When H₂S(ads) on clean Ru(101̄0) (associative (non-dissociative) adsorption at 1.09 nm⁻²) is calculated with rev-vdW-DF2 (remark: the same calculation in r2SCAN+rVV10 missed its lab check; at best metastable, as a reacted form is lower in r2SCAN+rVV10), the adsorption energy, negative when adsorption is favourable is -1.45 eV.